{"formula": "Au7Sn5", "sg": "P-1", "xc": "r2SCAN meta-GGA", "D(E_F) [per eV per atom]": 0.36}